{"formula": "tetragonal Zr4NbPd3", "sg": "P4/mmm, #123", "xc": "r²SCAN", "N(E_F) [per eV per atom]": 0.92}
{"formula": "orthorhombic Ba2AuTeSe5", "sg": "Cmc21, #36", "xc": "r2SCAN+rVV10", "N(E_F) [per eV per atom]": 0.20}
{"formula": "Y3Ag4", "sg": "I4/mmm", "xc": "r²SCAN", "N(E_F) [per eV per atom]": 0.45}
{"formula": "rhombohedral Y2Cu2Se", "sg": "R-3m, #166", "xc": "r²SCAN", "N(E_F) [per eV per atom]": 0.56}
{"formula": "tetragonal ZrTiNi", "sg": "P4/nmm, #129", "xc": "r²SCAN", "N(E_F) [per eV per atom]": 0.50}
{"formula": "trigonal Hg2SeS", "sg": "P3m1, #156", "xc": "r2SCAN+rVV10", "N(E_F) [per eV per atom]": 0.008}
{"formula": "orthorhombic La5PdAu2", "sg": "Pbam, #55", "xc": "r²SCAN", "N(E_F) [per eV per atom]": 1.07}
{"formula": "hexagonal La2Zn6Ge3", "sg": "P-62m, #189", "xc": "r²SCAN", "N(E_F) [per eV per atom]": 0.098}
{"formula": "tetragonal La5Co2Sn", "sg": "I4/mcm, #140", "xc": "r²SCAN", "N(E_F) [per eV per atom]": 0.64}
{"formula": "hexagonal LiAu3Sn4", "sg": "P63mc, #186", "xc": "r²SCAN", "N(E_F) [per eV per atom]": 0.27}
{"formula": "orthorhombic TaCrSi2", "sg": "Pbam, #55", "xc": "r²SCAN", "N(E_F) [per eV per atom]": 0.55}
{"formula": "Mo3Cr2MnB4", "sg": "Amm2", "xc": "r²SCAN", "N(E_F) [per eV per atom]": 0.44}
{"formula": "monoclinic Zr2IrGe2", "sg": "C2/m, #12", "xc": "r²SCAN", "N(E_F) [per eV per atom]": 0.51}
{"formula": "trigonal Hf2MnZn6", "sg": "P-3m1, #164", "xc": "r²SCAN", "N(E_F) [per eV per atom]": 0.53}
{"formula": "cubic Ga3Ge", "sg": "Fm-3m, #225", "xc": "r²SCAN", "N(E_F) [per eV per atom]": 0.43}
{"formula": "monoclinic ZrNbNi", "sg": "P21/m, #11", "xc": "r²SCAN", "N(E_F) [per eV per atom]": 0.60}
{"formula": "Sr4Ni3C5", "sg": "C2/m", "xc": "r²SCAN", "N(E_F) [per eV per atom]": 0.21}
{"formula": "monoclinic Cu7Ag", "sg": "C2/m, #12", "xc": "r²SCAN", "N(E_F) [per eV per atom]": 0.30}
{"formula": "tetragonal MgMoPt2", "sg": "P4/mmm, #123", "xc": "r²SCAN", "N(E_F) [per eV per atom]": 0.51}
{"formula": "orthorhombic ScHf3N", "sg": "Pmn21, #31", "xc": "r²SCAN", "N(E_F) [per eV per atom]": 0.68}
{"formula": "tetragonal BaAuZnGa2", "sg": "I-4m2, #119", "xc": "r²SCAN", "N(E_F) [per eV per atom]": 0.56}
{"formula": "monoclinic La4CNCl2", "sg": "P2/m, #10", "xc": "r²SCAN", "N(E_F) [per eV per atom]": 0.32}
{"formula": "monoclinic TaPd4Au3", "sg": "C2/m, #12", "xc": "r²SCAN", "N(E_F) [per eV per atom]": 0.49}
{"formula": "BaCuZnSi2", "sg": "I-4m2", "xc": "r²SCAN", "N(E_F) [per eV per atom]": 0.31}